Q: What does B3LYP give for Hg substituting for Al (next to 1 As and 3 P) in orthorhombic Al₄P₃As in Amm2 (on 1 of 16 sublattice sites) (remark: doubtful)?
A: The total spin moment ms of the cell is 0.003 μ_B and the max. atomic spin moment ms is 0.001 μ_B.

Q: What does DFT-PBEsol give for Zn substituting for Ga (site 1 of 4) in a sheet of In₂Ga₄SeS₅ (on 1 of 12 sublattice sites)?
A: The total spin moment ms of the cell is 1 μ_B and the max. atomic spin moment ms is 0.299 μ_B.

Task: estimate the LDA+U result for Au substituting for Co in cobalt aluminate spinel (on 1 of 4 sublattice sites).
Answer: total spin moment ms of the cell 2.001 μ_B and max. atomic spin moment ms 2.736 μ_B

Q: What does DFT-PBEsol give for In substituting for Hg (site 1 of 2) in CsK3Hg4Sb4 in P2/m (12.5% In) (remark: doubtful)?
A: The total spin moment ms of the cell is 0.334 μ_B and the max. atomic spin moment ms is 0.034 μ_B.

Task: estimate the DFT-PBEsol result for Cd substituting for In in rhombohedral NaInF₄ in R3̄m (on 1 of 4 sublattice sites).
Answer: total spin moment ms of the cell 1 μ_B and max. atomic spin moment ms 0.203 μ_B

Task: estimate the DFT (r2SCAN) result for Mg substituting for Na in K2NaAlF6 in Fm-3m (1 in 4) (remark: doubtful).
Answer: total spin moment ms of the cell 0.406 μ_B and max. atomic spin moment ms 0.030 μ_B

Task: estimate the DFT-PBE result for a neutral vacancy on the N sublattice in orthorhombic boron nitride in Fmm2 (calculated in a cell of 24 atoms).
Answer: total spin moment ms of the cell 0.967 μ_B and max. atomic spin moment ms 0.322 μ_B

Task: estimate the PBE+D3(BJ) result for As substituting for Se (site 1 of 3) in trigonal HfZrSSe₃ in P3m1 (on 1 of 12 sublattice sites) (remark: doubtful).
Answer: total spin moment ms of the cell 0.310 μ_B and max. atomic spin moment ms 0.045 μ_B